Calculations on SnWS4 [P-4m2, #115] (fixed TiSnS4 cell) with TPSS yield a density of states within about 0.4 eV of the Fermi level of 0.362 states/eV per atom.
With HSE06, we obtain for NaAlS2 [R-3m, #166] a volume of 21.3 Å³ per atom.